Simulation summary

r²SCAN gives SnSi3O8 (C2/m) (+1% biaxial strain in the (100) plane) a hole eff. mass (directional harmonic avg.) of 1.339 m_0, an energy relative to the unstrained structure of 2.761 meV atom⁻¹ and an average in-plane stress (σ$_{xx}$ + σ$_{yy}$)/2 (tensile > 0) of 5.354 GPa.

As measured, CaSe (Fm-3m) has a = 5.91 Å (host lattice for dilute Eu2+ doping) and a density of 3.82 g/cm³. PBE predicts that rock-salt CaSe (Fm$\bar{3}$m, No. 225) has an a-axis lattice constant of 5.958 angstrom, a D$_{calc}$ of 3.739 g/cc and a ⟨d$_{NN}$⟩ of 2.979 angstrom.

PBE predicts that ordered CdS$_{0.5}$Te$_{0.5}$ (R3m, No. 160) (+1% [1$\bar{1}$00] uniaxial strain) has an energy relative to the unstrained structure of 0.374 meV atom⁻¹ and a σ$_{uniaxial}$ (tensile > 0) of 0.399 GPa.

PBEsol gives Ta$_{2}$Zr$_{2}$HfN$_{5}$ (R$\bar{3}$m, No. 166) an atomic volume of 11.1 A^3/atom.

WC gives ordered Cd$_{0.5}$Zn$_{0.5}$Se (P3m1, No. 156) ((0001)-plane biaxial strain: +1%) a minimum optical phonon frequency ω$_{min}$ at the Γ point (imaginary modes negative) of 29.76 1/cm.

revPBE predicts that SnInAg (Cm, No. 8) ((010)-plane biaxial strain: -1%) (remark: doubtful) has a Fermi velocity averaged over the Fermi surface of 10.29 10⁵ m/s.

PET-OMat-S (machine-learned potential) predicts that RbGe2AsBr2 (P-6m2) has a second-order elastic constant C$_{44}$ of 15.34 GPa, a ν$_{VRH}$ of 0.308, a polycrystalline longitudinal elastic wave velocity v$_{l}$ of 3.297 km/s, a transverse sound velocity v$_{t}$ of the polycrystalline aggregate of 1.738 km/s and a θ$_{D}$ from elastic constants of 187.5 K.

PBE predicts that Pb2ZrNbO6 (Fm-3m) has an a-axis lattice constant of 8.255 angstrom, a D$_{calc}$ of 8.201 g/cc, a ⟨d$_{NN}$⟩ of 2.209 angstrom, a smallest first-neighbour distance of lead of 2.919 angstrom and a maximum first-shell bond length around lead of 2.919 angstrom.

PBE gives B2 PtAl (Pm-3m) (-1.5% biaxial strain in the (001) plane) a minimum optical phonon frequency ω$_{min}$ at the Γ point (imaginary modes negative) of 206.6 1/cm.

PBE gives Ga$_{2}$InYO$_{6}$ (Cm, No. 8) (+2.4% [100] uniaxial strain) an energy relative to the unstrained structure of 2.403 meV atom⁻¹ and a σ$_{uniaxial}$ (tensile > 0) of 2.660 GPa.

Measurements on CuCsCl3 (hexagonal perovskite, high-temperature phase, P63/mmc) find a transverse speed of sound of 440 m/s (434 K, soft c44 mode, long-wavelength limit, just above Jahn-Teller transition, approximate, inelastic neutron scattering). PET-OMat-S (machine-learned potential) predicts that CuCsCl$_{3}$ (Pm$\bar{3}$m, No. 221) has a polycrystalline longitudinal elastic wave velocity v$_{l}$ of 3.862 km/s, a transverse sound velocity v$_{t}$ of the polycrystalline aggregate of 2.124 km/s and a θ$_{D}$ from elastic constants of 242.2 K.

PBEsol gives SnGeSi2O8 (Imm2) a maximum first-shell bond length around germanium of 1.931 angstrom.

PBE predicts that ordered Sc$_{0.5}$Ga$_{0.5}$N (P3m1, No. 156) ((11$\bar{2}$0)-plane biaxial strain: +2%) has an a-axis lattice constant of 3.429 angstrom, a cell length c of 5.419 angstrom, a D$_{calc}$ of 4.373 g/cc, a ⟨d$_{NN}$⟩ of 2.020 angstrom, a smallest first-neighbour distance of scandium of 2.067 angstrom and a maximum first-shell bond length around scandium of 2.175 angstrom.

PET-OMat-S (machine-learned potential) predicts that AlNiCu$_{2}$ (F$\bar{4}$3m, No. 216) has a formation energy from the elements of -0.27 eV per atom.

MACE-MPA-0 (machine-learned potential) predicts that FeMnTi$_{2}$ (P4/mmm, No. 123) (remark: without LO-TO splitting) has a maximum zone-center phonon frequency (no LO-TO splitting) of 322 1/cm.

rSCAN gives tetragonal WSi$_{2}$ (uniaxially strained by -2.25% along [100], zero transverse strain) a density of states within about 0.2 eV of the Fermi energy of 0.073 states/eV per atom, an energy relative to the unstrained structure of 9.967 meV atom⁻¹ and a σ$_{uniaxial}$ (tensile > 0) of -10.96 GPa.

LDA predicts that AlB2N3 (P-6m2) (remark: doubtful: it includes the strain energy of another functional's geometry) has a formation energy from the elements of -0.82 eV per atom.

PBE gives AgCu2Sn (P3m1) a density of states within about 0.4 eV of the Fermi energy of 0.257 states/eV per atom.

LDA predicts that PbGe$_{3}$Se$_{4}$ (Pm, No. 6) ((001)-plane biaxial strain: -1.5%) has a theoretical E$_{g}$^dir of 0.653 eV.

revPBE predicts that a sheet of TaTe2 has an electron work function of 4.27 eV.

PBEsol gives MgO (R$\bar{3}$m, No. 166) ((0001)-plane biaxial strain: +0.5%) (remark: doubtful) a hole eff. mass (directional harmonic avg.) of 1.341 m_0.

PBEsol predicts that Sn$_{3}$Pb$_{3}$S$_{5}$Se (Cm, No. 8) ((001)-plane biaxial strain: -1.5%) has a maximum first-shell bond length around tin of 3.129 angstrom and an ε$_{zz}$ (z normal to the (001) plane) of 1.206 %.

PET-OMat-S (machine-learned potential) gives WVTi$_{3}$C$_{5}$ (R3m, No. 160) a second-order elastic constant C$_{44}$ of 195.4 GPa, a ν$_{VRH}$ of 0.228, a polycrystalline longitudinal elastic wave velocity v$_{l}$ of 8.351 km/s, a transverse sound velocity v$_{t}$ of the polycrystalline aggregate of 4.957 km/s and a θ$_{D}$ from elastic constants of 758.7 K.

PBEsol predicts that RbAgO (P4/nmm) (remark: doubtful) has a mean electronic dielectric constant ε$_{∞}$ of 5.767 and a static refractive index n(0) averaged over directions of 2.401.